Calculated properties

low-cristobalite SiO₂(101) carrying 4.9 single (non-geminal) silanols per nm², reaction O-H* + RuO4 → O-RuO3(OH)*, 1.63 nm² cell, gas at 10 Pa by transition-state theory on r²SCAN+rVV10 (remark: this method missed its lab check on sticking probabilities) → Ea(from adsorbed state, 250 °C) in the Arrhenius rate law 1.18 eV, log10 of the first-order pre-exponential factor for reaction of the adsorbed species in s⁻¹ at 250 °C 11.8, log10 of the rate constant from the adsorbed state in s⁻¹ at 250 °C 0.5, log10 of the reverse rate constant in s⁻¹ at 250 °C 10.8, log₁₀ of the forward reaction rate per surface site (s⁻¹) at 250 °C, back reaction ignored -7.2
amorphous Si₃N₄, surface groups: 4.3 NH₂/nm² + 4.3 NH/nm², reaction [CHO2]* + Mo(CO)6 → [CHO2]Mo(CO)5* + CO at a full inhibitor layer of HCOOH (bound by HCOOH + NH2* → CHO2* + NH3; 4.3 per nm²), 1.16 nm² cell, gas at 10 Pa by transition-state theory on rev-vdW-DF2//r²SCAN+rVV10 (remark: not checked against measurements; an unconfirmed saddle; its edge-sharing tetrahedra may be unusually reactive; one patch of a glass that a learned potential made; the slab has a lower form; with estimated vibrations) → Ea(from adsorbed state, 250 °C) in the Arrhenius rate law 1.35 eV, log10 of the rate constant from the adsorbed state in s⁻¹ at 250 °C 0.0, log10 of the reverse rate constant in s⁻¹ at 250 °C 7.9, log10 of the reaction probability at 250 °C -13.1
a-Al₂O₃ (7.2 OH/nm²), reaction O-H* + SiMe2(nOct)(NMe2) → O-SiMe2(nOct)* + HNMe2 (SiMe2(nOct)(NMe2) = (dimethylamino)dimethyl(octyl)silane), 2.22 nm² cell, gas at 10 Pa by transition-state theory on HSE06-D3(BJ)//r²SCAN+rVV10 (remark: r2SCAN+rVV10 missed its lab check on sticking probabilities; a lower path may exist; crowded by its periodic images; one patch of a glass that a learned potential made; the slab has a lower form) → Ea(from adsorbed state, 250 °C) in the Arrhenius rate law 1.17 eV, log10 of the rate constant from the adsorbed state in s⁻¹ at 250 °C 1.8
clean W(110), reaction [C2H3O2]* + WCl5 → Cl* + [C2H3O2]WCl4* at a full inhibitor layer of acetic acid (bound by AcOH → C2H3O2* + ½ H2; 7.4 per nm²), less one molecule per cell,, 1.48 nm² cell, gas at 10 Pa by transition-state theory on rev-vdW-DF2//r²SCAN+rVV10 (remark: not checked against measurements; a structure isn't fully relaxed; an upper limit; each molecule is taken to wait as the bound ion; from a constrained structure, not a true saddle; the adsorbed precursor is ionized, so this holds only at about one per cell; the true top may be higher; with estimated vibrations) → Ea(from adsorbed state, 400 °C) in the Arrhenius rate law 2.35 eV, log10 of the rate constant from the adsorbed state in s⁻¹ at 400 °C -5.0